DFT results

crystal, space group, system, functional, remark, result
Nb3Mo5CN7, Pm, "neutral Nb-on-Mo antisite (site 1 of 5), 32-atom cell", r2SCAN meta-GGA, -, density of states within about 0.4 eV of the Fermi energy 0.277 states/eV per atom
Ta4IrCo, "P4/mcc, No. 124", "Co_Ir^{×}, 24-atom cell", HISS, -, density of states within about 0.4 eV of the Fermi energy 0.627 states/eV per atom
WMoGe2Si2, "Amm2, No. 38", -, r2SCAN+SOC, -, density of states within about 0.4 eV of the Fermi energy 0.149 states/eV per atom
Sc3In2Te6, C2/m, -, SG4, -, density of states within about 0.4 eV of the Fermi energy 0.291 states/eV per atom
Pt3Ni4Al7, P4/mmm, "Ga substituting for Al (site 4 of 4), 3.57% Ga", BLYP, -, density of states within about 0.4 eV of the Fermi energy 0.390 states/eV per atom
La3Ir2, "R-3, No. 148", "Hf_La (14-fold site), 1 in 18", optB88-vdW, -, density of states within about 0.4 eV of the Fermi energy 0.822 states/eV per atom
YTaGe, "I4/mmm, No. 139", -, HSE06 hybrid DFT, -, density of states within about 0.4 eV of the Fermi energy 0.672 states/eV per atom
Li, "Immm, No. 71", "Ti_Li, 1 in 48", r2SCAN meta-GGA, -, density of states within about 0.4 eV of the Fermi energy 0.448 states/eV per atom; spin polarization near the Fermi level 5.50 %; net magnetic moment of the simulation cell (spin only) 3.239 μB; largest single-site spin moment (m_max) 2.244 μB
La6In2CO, "Fm-3m, No. 225", "Cl_C, 1 in 4", AM05, -, density of states within about 0.4 eV of the Fermi energy 0.627 states/eV per atom
Ti6MnP2, "P31m, No. 157", "Hf_Ti (12-fold site), 1 in 18", r2SCAN-L, "doubtful: the cells may differ in a second way, such as a distortion that only some of them made, so their differences needn't come from the stated change", density of states within about 0.4 eV of the Fermi energy 0.875 states/eV per atom
Hf6ZrCN6, "R3m, No. 160", "Vac_N^{×} (site 3 of 6), 56-atom cell", OFR2, -, density of states within about 0.4 eV of the Fermi energy 0.295 states/eV per atom
RhPt2B, "Pmmn, No. 59", "Vac_Pt^{×}, 32-atom cell", r2SCAN meta-GGA, -, density of states within about 0.4 eV of the Fermi energy 0.651 states/eV per atom
Sc4MoAl3, "I4/mmm, No. 139", "Sc_Al^{×} (8-fold site), 32-atom cell", r2SCAN+SOC, -, density of states within about 0.4 eV of the Fermi energy 0.593 states/eV per atom
Fe6Co4PtNi, "Amm2, No. 38", "Ir_Co (next to 5 Co, 8 Fe and 1 Ni), 1 in 12", BEEF-vdW, -, density of states within about 0.4 eV of the Fermi energy 0.920 states/eV per atom; spin polarization near the Fermi level -61.21 %; largest single-site spin moment (m_max) 2.730 μB
CaSc2Zn9, "C2/m, No. 12", -, BLYP, -, density of states within about 0.4 eV of the Fermi energy 0.590 states/eV per atom
In2Ga3Sb5, F222, "Sn substituting for Sb (next to 4 Ga and 2 Sb), 1 in 15", r2SCAN meta-GGA, -, density of states within about 0.4 eV of the Fermi energy 0.382 states/eV per atom
Nb2PdPtGe2, "Pmc21, No. 26", -, MS-B86bl, -, density of states within about 0.4 eV of the Fermi energy 0.555 states/eV per atom
Ta5Ru6Pt, "Immm, No. 71", -, optPBE-vdW, -, density of states within about 0.4 eV of the Fermi energy 0.634 states/eV per atom
LaScZn8Ga4, C2/m, -, DFT-LDA, -, density of states within about 0.4 eV of the Fermi energy 0.322 states/eV per atom
Sr2Au4AgGa3, "C222, No. 21", -, HSE06 hybrid DFT, -, density of states within about 0.4 eV of the Fermi energy 0.364 states/eV per atom
BaZn5, "Cmcm, No. 63", "Ca_Ba, 1 in 4", DFT (PBEsol), -, density of states within about 0.4 eV of the Fermi energy 0.384 states/eV per atom
CaNb2Ru3, "P4/mmm, No. 123", "Au_Ru (14-fold site), 1 in 12", AM05, -, density of states within about 0.4 eV of the Fermi energy 0.691 states/eV per atom
Nb2CuC, "P63/mmc, No. 194", "Vac_Nb^{×}, 32-atom cell", DFT (PBEsol), -, density of states within about 0.4 eV of the Fermi energy 0.661 states/eV per atom
NbRh2Al3, "P4/mmm, No. 123", "Zn_Al (8-fold site), 1 in 12", r2SCAN meta-GGA, -, density of states within about 0.4 eV of the Fermi energy 0.320 states/eV per atom
Ca3Mg7Ag4, C2/m, "Al substituting for Mg (site 2 of 4), 1 in 21", r2SCAN meta-GGA, -, density of states within about 0.4 eV of the Fermi energy 0.492 states/eV per atom
BaSrPbGe, "C2, No. 5", -, optB86b-vdW, -, density of states within about 0.4 eV of the Fermi energy 0.453 states/eV per atom
BaCaMgZn, "F-43m, No. 216", "Ca_Mg^{×}, 32-atom cell", DFT (PBEsol), -, density of states within about 0.4 eV of the Fermi energy 0.863 states/eV per atom
TaPd9Sb2, "P4/mmm, No. 123", -, PBEsol+SOC, -, density of states within about 0.4 eV of the Fermi energy 0.535 states/eV per atom
Ti3Pd5, "P4/mmm, No. 123", "Cd_Ti (next to 10 Pd and 4 Ti), 1 in 12", r2SCAN meta-GGA, -, density of states within about 0.4 eV of the Fermi energy 0.739 states/eV per atom
Sc2IrNi2Pt, C2/m, -, HSE06 hybrid DFT, -, density of states within about 0.4 eV of the Fermi energy 0.608 states/eV per atom; Hill-averaged shear modulus G_H 71.50 GPa; isotropic Young's modulus in the Voigt–Reuss–Hill (VRH) scheme 190.0 GPa; ω_max(Γ) of the simulation cell 328.9 1/cm; Poisson's ratio ν_H in the Hill approximation 0.329; longitudinal wave velocity of the polycrystalline aggregate 5.069 km/s
Ba4GeP, "P4/mmm, No. 123", -, r2SCAN meta-GGA, "doubtful: the average over energy may be far from the value at the Fermi level itself, and can even change the other way", density of states within about 0.4 eV of the Fermi energy 0.530 states/eV per atom
Cu4Al, "P213, No. 198", "Pb_Al, 12.5% Pb", r2SCAN meta-GGA, -, density of states within about 0.4 eV of the Fermi energy 0.235 states/eV per atom